Simulation summary

Li3Ac2InPb4 [P-4m2] was studied in r2SCAN, where its lightness in the CIE L*a*b* color space equals 79, its a* equals -2, its b* equals -2 and its C* (CIELAB color) equals 3.
Within r2SCAN, Sc2ZnAl3 [Pmm2] is found to have a lightness in the CIE L*a*b* color space of 76, an a* of 2, a b* of 4 and a C* (CIELAB color) of 5.